Computed values

A thin (11-20)-oriented layer of Cd2 Hg1 Mg1 Te4 (thickness ~9 Å, Se replacing the outermost Te atoms) was studied in LDA, where its VBM depth below vacuum equals 5.67 eV.